Q: What does DFT (r2SCAN) give for ScHfZr3 in Cm, No. 8 (biaxially strained by +0.8% in the (001) plane)?
A: The lowest optical phonon at the zone centre (negative if imaginary) is 83.83 cm⁻¹.

Q: What does DFT-PBEsol give for ZnHg3TeSe3 in Cm?
A: The lowest optical phonon at the zone centre (negative if imaginary) is 21.66 cm⁻¹.

Q: What does rVV10 give for GaBrI2 in C2/m, No. 12 (under 1.5 GPa pressure)?
A: The lowest optical phonon at the zone centre (negative if imaginary) is 29.03 cm⁻¹.

Q: What does DFT-PBEsol give for Cd4SSeTe2 in P-42m, No. 111?
A: The lowest optical phonon at the zone centre (negative if imaginary) is 38.10 cm⁻¹.

Task: estimate the DFT-PBEsol result for Ag2ZnPbS4 in I-4.
Answer: lowest optical phonon at the zone centre (negative if imaginary) 33.90 cm⁻¹

Task: estimate the DFT (LDA) result for Pb2SSe2Te in P3m1 (remark: doubtful: this method may have relaxed the cell to another structure than the given one).
Answer: lowest optical phonon at the zone centre (negative if imaginary) -43.42 cm⁻¹

Q: What does DFT-PBEsol give for Ga5AlN6 in Cmmm, No. 65 (biaxially strained by +2% in the (001) plane)?
A: The lowest optical phonon at the zone centre (negative if imaginary) is 126.5 cm⁻¹.

Task: estimate the rVV10 result for Nb2SnSSe5 in P3m1, No. 156.
Answer: lowest optical phonon at the zone centre (negative if imaginary) 20.71 cm⁻¹

Q: What does PET-OMat-S (machine-learned potential) give for SrCaAuAg in F-43m, No. 216?
A: The lowest optical phonon at the zone centre (negative if imaginary) is 43.39 cm⁻¹.

Task: estimate the MACE-MPA-0 (machine-learned potential) result for CaLaRuCu in Amm2, No. 38.
Answer: lowest optical phonon at the zone centre (negative if imaginary) 32.52 cm⁻¹

Q: What does DFT (r2SCAN) give for In4PAsSb2 in R3m, No. 160 (under 1 GPa pressure)?
A: The lowest optical phonon at the zone centre (negative if imaginary) is 28.89 cm⁻¹.

Q: What does DFT-PBEsol give for CoNiCu in P3m1?
A: The lowest optical phonon at the zone centre (negative if imaginary) is 115.5 cm⁻¹.

Task: estimate the DFT-PBEsol result for MnPtAg in I4mm, No. 107.
Answer: lowest optical phonon at the zone centre (negative if imaginary) 132.2 cm⁻¹

Q: What does r2SCAN+rVV10 give for WO2Cl2 in Pmc21, No. 26 (biaxially strained by -3% in the (100) plane)?
A: The lowest optical phonon at the zone centre (negative if imaginary) is 39.92 cm⁻¹.

Task: estimate the DFT-PBEsol result for InBiO4 in P2/c, No. 13.
Answer: lowest optical phonon at the zone centre (negative if imaginary) 99.17 cm⁻¹

Q: What does SevenNet-l3i5 (machine-learned potential) give for V2WNb2 in R-3m, No. 166?
A: The lowest optical phonon at the zone centre (negative if imaginary) is 108.3 cm⁻¹.

Q: What does DFT-PBEsol give for cubic BaMoO3 (-3% [111] uniaxial strain)?
A: The lowest optical phonon at the zone centre (negative if imaginary) is 133.9 cm⁻¹.

Task: estimate the WC result for Cd2SiO4 in I4/mmm, No. 139.
Answer: lowest optical phonon at the zone centre (negative if imaginary) 101.2 cm⁻¹

Q: What does DFT-PBEsol give for zircon-type ScVO4 in I41/amd, No. 141?
A: The lowest optical phonon at the zone centre (negative if imaginary) is 100.0 cm⁻¹.

Task: estimate the DFT (LDA) result for chalcopyrite CdSnAs2 (uniaxially strained by +3% along [110], zero transverse strain).
Answer: lowest optical phonon at the zone centre (negative if imaginary) 46.56 cm⁻¹

Q: What does DFT-PBEsol give for Ga3PAsSb in Cm, No. 8?
A: The lowest optical phonon at the zone centre (negative if imaginary) is 40.43 cm⁻¹.

Task: estimate the EAM (force field) result for TiNiCuAl in F-43m, No. 216 (biaxially strained by -1% in the (001) plane).
Answer: lowest optical phonon at the zone centre (negative if imaginary) 161.4 cm⁻¹

Q: What does PET-OMAD-S+D3(BJ) (machine-learned potential) give for LiPbBi in P4/nmm, No. 129?
A: The lowest optical phonon at the zone centre (negative if imaginary) is 35.00 cm⁻¹.

Q: What does MACE-MPA-0 (machine-learned potential) give for BaNi3Ga2 in P6/mmm, No. 191?
A: The lowest optical phonon at the zone centre (negative if imaginary) is 19.98 cm⁻¹.